lanthanum and cerium co-doped monoclinic Hf0.5Zr0.5O2 (P21/c) on 6.25% and 3.12% of cation sites respectively, with 1.56% of O sites vacant for charge compensation, fully relaxed Zr15Hf14La2CeO63 supercell, one special quasi-random structure by HSE06 (remark: not checked against measurements) -> theoretical E_g (counting any defect levels) 3.76 eV
wurtzite GaN co-doped with Ca (25% of cation sites) and Ta (12.5% of cation sites), fully relaxed Ga30Ca12Ta6N48 supercell, one special quasi-random structure by HSE06 (remark: this method missed its lab check) -> theoretical E_g (counting any defect levels) 2.35 eV
polar orthorhombic HfO2 (space group Pca2₁), (011) film, biaxial strain ε = -1%, uniform switching, spacer layer becoming polar and polar layer becoming spacer by HSE06 on r2SCAN+rVV10 geometries -> theoretical E_g (at the transition state) 6.42 eV
1L HfS2 on 1L ZrS2 with parallel alignment and AbC-AbC stacking order, stacking written from the bottom layer up, anion sites capitalized, lattice mismatch fully accommodated by strain by HSE06 on r2SCAN+rVV10 geometries (remark: not checked against measurements) -> theoretical E_g 1.91 eV
Ba4Sn3O10 in I4/mmm by LDA (remark: this method missed its lab check) -> theoretical E_g 1.82 eV
boron and yttrium co-doped AlN, hexagonal BN-like polymorph with planarity enforced, 16.7% and 16.7% of cation sites respectively, fully relaxed Al32B8Y8N48 supercell, one special quasi-random structure by PBEsol (remark: the same calculation in HSE06 missed its lab check) -> theoretical E_g (counting any defect levels) 2.01 eV
polar orthorhombic (Pca21) HfO2 with Gd on 6.25% of the cation sites and F on 3.12% of the anion sites, stress-free, one quasi-random Hf30Gd2O62F2 cell by HSE06 (remark: not checked against measurements; 4f levels left out) -> theoretical E_g (counting any defect levels) 6.09 eV
polar orthorhombic (Pca21) HfO2 with Mg on 3.12% of the cation sites and compensating vacancies on 1.56% of the O sites, (111) film at -1% biaxial strain, one quasi-random Hf31MgO63 cell by HSE06 on r2SCAN+rVV10 geometries (remark: not checked against measurements) -> theoretical E_g (counting any defect levels) 5.38 eV
perovskite CaTiO3 with 1 Si for Ti in 8 formula units, stress-free, space group P-1 by HSE06 on r2SCAN+rVV10 geometries (remark: not checked against measurements) -> theoretical E_g 3.90 eV
wurtzite Al0.67Sc0.33N co-doped with Zn (8.33% of cation sites) and Hf (8.33% of cation sites), fully relaxed Al24Sc16Hf4Zn4N48 supercell, one special quasi-random structure by PBEsol (remark: the same calculation in HSE06 missed its lab check) -> theoretical E_g (counting any defect levels) 2.16 eV
4-layer stack of InSe in AbbA BccB CaaC AccA stacking, sites labeled bottom to top, uppercase for anions and lowercase for cations by HSE06 on r2SCAN+rVV10 geometries (remark: not checked against measurements) -> theoretical E_g 1.51 eV
calcium-doped Hf0.5Zr0.5O2, monoclinic P21/c polymorph, 3.12% cation-site substitution, 1.56% of O sites vacant as compensation, epitaxial constraint: polar phase (111), biaxial strain 0%, orientation of lowest energy for this phase, 1 SQS, Zr16Hf15CaO63 by r2SCAN (remark: not checked against measurements; the monoclinic phase is strongly distorted) -> theoretical E_g (counting any defect levels) 4.29 eV
tetragonal (P42/nmc) HfO2 with Ti on 6.25% of the cation sites, clamped to the polar phase's (001) plane at -2% biaxial strain, in its own lowest orientation, one quasi-random Hf30Ti2O64 cell by HSE06 on r2SCAN+rVV10 geometries (remark: not checked against measurements; the tetragonal cell is distorted, and is tetragonal only on average) -> theoretical E_g (counting any defect levels) 5.19 eV
wurtzite AlN with Zn on 25% of the cation sites and Ta on 12.5% of the cation sites, stress-free, one quasi-random Al30Zn12Ta6N48 cell by HSE06 (remark: this method missed its lab check) -> theoretical E_g (counting any defect levels) 2.42 eV
orthorhombic Pca2_1 Hf0.5Zr0.5O2 with Al and Si on 6.25% and 3.12% of the cation sites and compensating V_O on 1.56% of the O sites, fully relaxed Zr15Hf14Al2SiO63 supercell, one special quasi-random structure by LDA (remark: not checked against measurements; the polar phase is strongly distorted) -> theoretical E_g (counting any defect levels) 3.63 eV
wurtzite GaN with B on 8.33% of the cation sites, (0001) film at -2% biaxial strain, one quasi-random Ga44B4N48 cell by HSE06 on r2SCAN+rVV10 geometries (remark: this method missed its lab check) -> theoretical E_g (counting any defect levels) 3.57 eV